Calculated properties

When Y3SbTe2 (space group Immm, orthorhombic) is calculated with r²SCAN+rVV10 (remark: 92% if the elements aren't told apart), the Wulff area ratio A_{hkl}/A_total for the dominant form is 58 %.
We ran r2SCAN on the W11Al4(1-10) surface (space group P-1, triclinic) and found that its work function φ is 4.48 eV.
We ran r2SCAN on the (100) surface of MnCo5Al6 (space group Cmmm) (remark: on (100), N next to Co and Mn, H to Al, Co and Mn) and found that its r2SCAN dissociative adsorption energy of NH3 (adjacent fragments) is -0.85 eV.
We ran r2SCAN on GdZnGa (space group P63/mmc, hexagonal) and found that its incompressibility is 77 GPa.